| formula | case | theory | remark | result |
|---|---|---|---|---|
| free pair of neutral lithium and tantalum atoms | b = 0 trajectory on the lowest electronic state found, as a function of relative translational energy | scalar-relativistic MP2 | not checked against measurements | distance of closest approach at 300 eV 0.529 Å; distance of closest approach at 1000 eV 0.3466 Å; distance of closest approach at 3000 eV 0.2181 Å |
| free pair of neutral helium and barium atoms | b = 0 trajectory on the lowest electronic state found, as a function of relative translational energy | scalar-relativistic CCSD(T) | not checked against measurements | distance of closest approach at 1000 eV 0.2953 Å; distance of closest approach at 3000 eV 0.1715 Å |